Calculated properties

At the PBEsol on HSE06 geometries level, the Fe_Ga–Sn_Ga center in wurtzite gallium(III) nitride (charge +1, spin 5/2, about Cs symmetry, nucleus: Ga with 4 N at 1.94 to 1.95 Å, 3.17 Å from the atom with the most spin, mean of 2 alike) shows a ⁶⁹Ga quadrupole coupling constant of 3.92 MHz and a site spin magnetisation (Voronoi-cell integration) of 0.015 electrons.